First-principles data

Q: What does PBEsol (partly with r2SCAN force constants) + T-matrix and Boltzmann transport give for a lithium atom occupying a silicon lattice site (Li_Si) in 3C-carborundum (neutral defect with 3 unpaired electrons, concentration 1 × 10²⁰ cm⁻³) (remark: the same calculation in r2SCAN missed its lab check; leaves out scattering by the defect's spin or reorientation; may not be converged in the phonon mesh; the change in the bonds probably reaches beyond the atoms calculated; from a small supercell, whose images affect the defect strongly)?
A: The relative reduction in κph (300 K) is 56 % and the excess thermal resistivity at room temperature is 2.6 m K/kW.